At the r2SCAN meta-GGA level, tetragonal La4Pd2Zn2BC (I4/mmm, No. 139) shows a density of states within about 0.2 eV of the Fermi level of 0.581 states/eV per atom.
According to HSE12s, hexagonal YNiZn4 (P-6m2, No. 187) has a density of states within about 0.2 eV of the Fermi level of 0.388 states/eV per atom.
According to DFT-LDA, rhombohedral ZrAs (R3m, No. 160) has a density of states within about 0.2 eV of the Fermi level of 0.264 states/eV per atom, a mean Fermi velocity of 3.306 10⁵ m/s and an energy relative to the P63/mmc structure of 37.05 meV/atom.
At the r2SCAN meta-GGA level, hexagonal Sc4SnC2Se (P-6m2, No. 187) shows a density of states within about 0.2 eV of the Fermi level of 0.206 states/eV per atom.